Task: estimate the PBEsol ΔSCF on r2SCAN+rVV10 geometries result for an S atom (bonded to Si and Ti of the surface) of reacted SO2 (split into 2 × O (on Si and Ti) and S (on Si and Ti)) on clean (001)-oriented C54 TiSi₂ surface (adsorbate coverage of 0.64 per nm²) (remark: its lab check passed, but had no case like this; the thin slab distorts; the surface is metastable, as it has a lower form; other products may be lower).
Answer: S 2p3/2 core-level binding energy (CLBE, Fermi-level reference, aligned to one measured peak) 160.91 eV